{"formula": "CaRh₃B₂", "sg": "P6/mmm", "case": "at 600 K", "xc": "r2SCAN", "remark": "metallic, and in good metals electrons carry most of the heat; by r2SCAN, their part is 78 W/(m K) at 300 K; the lattice part leaves out scattering by electrons, so may be too high", "lattice thermal conductivity [W/(m K)]": 7.6, "isotopically pure lattice thermal conductivity [W/(m K)]": 7.7, "lattice thermal conductivity in 100 nm grains [W/(m K)]": 6.3, "lattice thermal diffusivity [mm²/s]": 2.5, "isochoric heat capacity [MJ/(m³ K)]": 3.04, "heat capacity weighted anharmonic linewidth percent of frequency": 3.7}